{"compound": "NaAuI6", "space_group": "P-1", "method": "r2SCAN+rVV10", "shear modulus G [GPa]": 4.5, "Young's modulus [GPa]": 11.7, "Poisson ratio": 0.29, "mass density [g/cm^3]": 5.03, "bulk modulus under hydrostatic loading [GPa]": 6.9, "universal anisotropy": 6.9}
{"compound": "CaLaZn4", "space_group": "F-43m", "method": "r²SCAN", "optical absorption per unit volume of a small spherical particle in water between 400 and 700 nm [μm²/μm³]": 19, "optical absorption per unit volume of a small spherical particle in water between 700 and 1350 nm [μm²/μm³]": 2.5}
{"compound": "C4H4CuN2O4Re", "space_group": "P21/c", "method": "r2SCAN+rVV10 shifted to the HSE06 gap", "long-wavelength index of refraction": 2.00, "high-frequency dielectric constant": 4.02, "refractive index at 589 nm": 2.16, "long-wavelength refractive-index anisotropy": 0.270, "birefringence Δn at 589 nm": 0.437, "threshold energy for direct absorption of 1 per micrometer [eV]": 2.48}
{"compound": "Ti3MoRh", "space_group": "Cmcm", "method": "r²SCAN", "bulk elastic modulus [GPa]": 140}
{"compound": "BiInO3", "space_group": "C2/c", "method": "r²SCAN", "electron effective mass m_e* at 9° to [10−1] [m_0]": 0.55, "electron effective mass along b [m_0]": 0.86, "electron effective mass m_e* at 8° to [101] [m_0]": 1.6}
{"compound": "NbV4Sn", "space_group": "F-43m", "method": "r²SCAN", "Fermi-level DOS including spin-orbit effects [per eV per atom]": 1.43}
{"compound": "Mg5I2O12", "space_group": "P1", "method": "r²SCAN", "energy spacing of the two uppermost valence bands [eV]": 0.06}
{"compound": "La2Co3RuAs4", "space_group": "P-4m2", "system": "99Ru Mössbauer spectrum", "method": "r²SCAN", "Ru Mössbauer shift δ (w.r.t. Ru metal) [mm/s]": -0.52, "electric quadrupole interaction parameter eQV_zz for ruthenium [mm/s]": -0.21, "main component V_zz of the EFG tensor at Ru [×10²¹ V/m²]": -2.65, "EFG asymmetry parameter η at the Ru site": 0.03}
{"compound": "Ag4Zn", "space_group": "I4/m", "method": "r²SCAN", "average Bader volume per Ag atom [Å³]": 17.4, "average Bader volume per Zn atom [Å³]": 13.8}
{"compound": "BaLuF5", "space_group": "C2/c", "method": "r²SCAN", "atomic volume [Å³/atom]": 14.6}
{"compound": "BaYInBr6", "space_group": "P-31c", "method": "r2SCAN+rVV10", "average Bader charge of Ba [e]": 1.58, "average Bader charge of Y [e]": 2.09, "average Bader charge of In [e]": 0.78, "average Bader charge of Br [e]": -0.74}
{"compound": "CdMnIn4Se8", "space_group": "P-4", "method": "r2SCAN+rVV10", "electron effective mass m* [m_0]": 0.18}